First-principles data

Task: estimate the LDA result for Sc2YN3 (P-3m1) (remark: doubtful: it includes the strain energy of another functional's geometry).
Answer: E_f -2.47 eV per atom

Q: What does r2SCAN give for ordered SbTe0.5Se0.5 (P3m1) (remark: doubtful: it includes the strain energy of another functional's geometry)?
A: The E_f is -0.15 eV per atom.

Task: estimate the LDA result for CdMnS2 (P3m1) (remark: not the ground state).
Answer: E_f -0.59 eV per atom

Q: What does PET-OMat-S (machine-learned potential) give for Bi2Te3-type In2Te3 (R-3m) (remark: doubtful: it includes the strain energy of another functional's geometry)?
A: The E_f is -0.23 eV per atom.
When In2Te3 (F-43m) is measured, the formation enthalpy is -0.397 eV/atom (298 K).

Task: estimate the PBE result for Cd3STe2 (P3m1).
Answer: E_f -0.49 eV per atom

Q: What does PBE+D3(BJ) give for ordered InSe0.5S0.5 (Cm)?
A: The E_f is -0.53 eV per atom.

Task: estimate the r2SCAN result for Sn2ZrHfO6 (Pmm2).
Answer: E_f -2.68 eV per atom

Q: What does AM05 give for Pb5SnS4Se2 (P1) (remark: doubtful: it includes the strain energy of another functional's geometry)?
A: The E_f is -0.49 eV per atom.